Simulation summary

- α-PbO2-type TiO2 supercell of 8 formula units with 1 Ti replaced by Mg and another 2 by Sb, lowest arrangement found, stress-free: LDA (remark: the same calculation in r2SCAN+rVV10 missed its lab check; these methods wrongly put other TiO2 phases below rutile; the α-PbO2-type cell's phonons weren't tested) energy relative to the rutile phase -15.0 meV per formula unit
- anatase GeO2, stress-free: LDA (remark: the same calculation in r2SCAN+rVV10 missed its lab check) energy relative to the rutile phase 267.6 meV per formula unit
- anatase TiO2 with 1 Dy for Ti and 1 Ta for Ti in 8 formula units, lowest arrangement found, stress-free: LDA (remark: the same calculation in r2SCAN+rVV10 missed its lab check; these methods wrongly put other TiO2 phases below rutile) energy relative to the rutile phase -42.9 meV per formula unit
- α-PbO2-type TiO2 supercell of 8 formula units with 4 Ti replaced by Sc and another 4 by Sb, lowest arrangement found, stress-free: r2SCAN+rVV10 (remark: this method missed its lab check; these methods wrongly put other TiO2 phases below rutile; the α-PbO2-type cell's phonons weren't tested) energy relative to the rutile phase -18.0 meV per formula unit
- anatase TiO2 with 1 Gd for Ti and 1 Ta for Ti in 8 formula units, lowest arrangement found, stress-free: r2SCAN+rVV10 (remark: this method missed its lab check; these methods wrongly put other TiO2 phases below rutile) energy relative to the rutile phase -25.4 meV per formula unit
- anatase-phase TiO2 with 1 Ca substituted for Ti and 2 H inserted interstitially in a cell of 8 formula units, lowest arrangement found, stress-free: LDA (remark: the same calculation in r2SCAN+rVV10 missed its lab check; these methods wrongly put other TiO2 phases below rutile) energy relative to the rutile phase -18.8 meV per formula unit
- Ga-doped, O-deficient anatase TiO2 (2 Ga_Ti + 1 V_O in 16 f.u.), lowest arrangement found, stress-free: HSE06 on r2SCAN+rVV10 geometries (remark: the same calculation in r2SCAN+rVV10 missed its lab check; these methods wrongly put other TiO2 phases below rutile) energy relative to the rutile phase -80.2 meV per formula unit
- anatase TiO2 with 1 Al for Ti and 1 interstitial Li in 8 formula units, lowest arrangement found, stress-free: LDA (remark: the same calculation in r2SCAN+rVV10 missed its lab check; these methods wrongly put other TiO2 phases below rutile) energy relative to the rutile phase -77.1 meV per formula unit
- α-PbO2-type TiO2 with 1 Ca for Ti and 2 Ta for Ti in 8 formula units, lowest arrangement found, stress-free: LDA (remark: the same calculation in r2SCAN+rVV10 missed its lab check; functionals give different forms of the α-PbO2-type cell; these methods wrongly put other TiO2 phases below rutile; the α-PbO2-type cell's phonons weren't tested) energy relative to the rutile phase -85.6 meV per formula unit
- α-PbO2-type TiO2 with 4 In for Ti and 4 Ta for Ti in 8 formula units, lowest arrangement found, stress-free: LDA (remark: the same calculation in r2SCAN+rVV10 missed its lab check; these methods wrongly put other TiO2 phases below rutile; the α-PbO2-type cell's phonons weren't tested) energy relative to the rutile phase -138.9 meV per formula unit
- brookite cell of 8 TiO2 units with cerium on 3 of its titanium sites, one quasi-random cell, stress-free: r2SCAN+rVV10 (remark: this method missed its lab check; the brookite cell is partly reconstructed; these methods wrongly put other TiO2 phases below rutile; the brookite cell's phonons weren't tested) energy relative to the rutile phase -206.7 meV per formula unit
- TiO2 in the anatase structure with 1 interstitial Be accompanying 1 Be-for-Ti substitution per 16 formula units, lowest arrangement found, stress-free: r2SCAN+rVV10 (remark: this method missed its lab check; the rutile cell is partly reconstructed; the rutile cell can't hold a distortion that may lower it; these methods wrongly put other TiO2 phases below rutile) energy relative to the rutile phase 84.4 meV per formula unit